Task: estimate the DFT-r2SCAN result for cobalt monoaluminide (space group Pm-3m) (constant hydrostatic P = −2 GPa, (110)[001] shear, other σij relaxed, stress and strain referenced to the state under P alone) (remark: run without spin, though a magnetic state lies lower at the highest stress).
Answer: separation of the cobalt–aluminum neighbours most extended by the load when sheared to 17.5% strain 2.716 angstrom, separation of the cobalt–aluminum neighbours most extended by the load when sheared to 21% strain 2.779 angstrom, separation of the cobalt–aluminum neighbours most extended by the load when sheared to 24.5% strain 2.843 angstrom, separation of the cobalt–aluminum neighbours most extended by the load when sheared to 28% strain 2.908 angstrom, separation of the cobalt–aluminum neighbours most extended by the load when sheared to 31.5% strain 2.974 angstrom and separation of the cobalt–aluminum neighbours most extended by the load when sheared to 35% strain 3.039 angstrom

Task: estimate the HSE06 on r2SCAN geometries result for an O atom (bonded to 3 Ga; 2.69 Å from the defect) at interstitial H (charge -1; as H on metal; nearest metals Ga at 1.6 Å, Ga at 1.8 Å, Ga at 2.9 Å, Ga at 3.1 Å and In at 3.2 Å) in amorphous indium gallium oxide with an atomic In:Ga ratio of 1:2 (remark: such values missed their lab check; a learned potential made the glass; usually not the lowest form at this charge; includes a lasting rearrangement of the glass).
Answer: oxygen-17 quadrupolar coupling C_Q 6.18 MHz

Q: What does r2SCAN on HSE06 geometries give for Ca on Al's site next to Si on Al's site in α-Al2O3 (space group R-3c) (charge +2, spin 1, about C1 symmetry, nucleus: Al with 6 O at 1.80 to 2.20 Å, 2.2 Å from the atom with the most spin) (remark: the isotropic part lacks core polarization)?
A: The ²⁷Al isotropic hyperfine coupling constant is -8.94 MHz and the b(²⁷Al) = (A∥ − A_iso)/2 is 0.14 MHz.

Task: estimate the DFT-r2SCAN result for interstitial H near the interface of Si2N2O on Si(001) (5.6 Å into the Si from interface 1, bonded to 2 Si at charge +1, bonded to 1 Si at charge -1) (remark: one site in one model; shallow levels aren't counted; its depth differs with its charge).
Answer: q(EF = E_VBM), Si 1 e and q at EF = E_CBM of Si -1 e

Q: What does HSE06 ΔSCF on r2SCAN+rVV10 geometries give for a Zr atom (bonded to 4 N, and to O of the surface) of intact adsorbed Zr(NMe2)4 on 4H-SiC(0001) with a monolayer of OH (one on each top Si site) (adsorbed at an areal density of 1.02/nm²) (remark: not checked against measurements; an idealized termination; at best metastable, as a reacted form is lower; less sure for a transition metal in a compound)?
A: The ΔBE(Zr 3d5/2) relative to Zr bonded to 4 N in gas-phase Zr(NMe2)4 is 0.13 eV.

Q: What does r2SCAN ΔSCF on r2SCAN+rVV10 geometries give for a C atom (bonded to H, 2 C and Ru; C-C 1.42 to 1.43 Å, C-Ru 2.13 Å; one of 7 alike) of intact adsorbed RuCp2 on bare, unpassivated (10-10) GaN (adsorbed at an areal density of 1.01/nm²) (remark: its lab check passed, but had no case like this; partly dissociated, with a bond stretched by over 18%)?
A: The C 1s binding energy (referenced to the vacuum level of the adsorbate-free surface, calibrated to one measured line) is 289.77 eV.

Q: What does RPBE//r2SCAN+rVV10 give for the reaction Co* + 2 HCl(g) + pyridine(g) → Co vacancy holding 2 H + CoCl2(py)(g) (py = pyridine) at a top Co atom (originally bonded to 5 O) on unpassivated CoO(100) surface (surface area of 1.42 nm² per cell) (remark: not checked against measurements; a structure isn't fully relaxed)?
A: The overall reaction energy per atom removed is -1.65 eV.

Task: estimate the RPBE on r2SCAN geometries result for Cr in solid solution in zirconium mononitride (space group Fm-3m) (element-rich limits at μi = μi(pure element) or where a vacancy formation energy reaches zero, other compounds neglected) (remark: not checked against measurements).
Answer: equilibrium activation energy for diffusion by the interstitial mechanism, relative to its most stable site (Zr-rich limit) 5.12 eV and equilibrium activation energy for diffusion by the interstitial mechanism, relative to its most stable site (N-rich limit) 7.09 eV

Q: What does DFT-HSE06 give for Hf incorporated on the La sublattice neighboring Sr incorporated on the La sublattice in hexagonal lanthanum(III) oxide (lowest formation energy configuration for each q) (remark: not checked against measurements)?
A: The relaxation volume in charge state -1 with the Fermi level at the valence band maximum is 4.0 Å³ and the charge-state -1 relaxation volume, Fermi level pinned to the conduction band edge is 3.1 Å³.

Q: What does r2SCAN molecular dynamics give for a primary In recoil in ordered In0.5Ga0.5As (CuAu-type ordered zincblende, As_4 first-neighbour shell, 144 atoms, T = 0 K, direction [-0.48 -0.73 1] at 14° to the closest bond, passing 0.6 Å from the As atom 2.5 Å ahead, one MD run with a 10.9 eV recoil)?
A: The PKA kinetic energy at t = 7.85 fs is 10.23 eV, the PKA kinetic energy at t = 10.56 fs is 9.59 eV, the PKA kinetic energy at t = 16.32 fs is 7.35 eV, the PKA kinetic energy at t = 23.13 fs is 4.06 eV, the PKA kinetic energy at t = 34.17 fs is 1.43 eV and the PKA kinetic energy at t = 50.65 fs is 0.89 eV.

Task: estimate the optB88-vdW//rev-vdW-DF2 result for SiH3Cl* dissociating to SiH3* + Cl* on Co/Si-terminated CoSi(100) at 3.2 Me-amd/nm² (1.56 nm² cell, Me-amd: N,N'-dimethylacetamidinate) (remark: the same calculation in rev-vdW-DF2 missed its lab check on clean surfaces' barriers; the layer rearranges into a lower form than its reference; the layer has a lower arrangement that the search missed).
Answer: reverse activation energy relative to the separately adsorbed products 1.50 eV

Task: estimate the r2SCAN+rVV10 result for Ca-Ta co-doped m-HfO2 (P21/c), 3.12 cat% Ca and 6.25 cat% Ta (cell and ions relaxed to zero stress, single Hf29Ta2CaO64 SQS cell).
Answer: mean net Bader charge of Ta 3.04 e, mean net Bader charge of Hf 2.72 e, mean net Bader charge of Ca 1.57 e and mean net Bader charge of O -1.35 e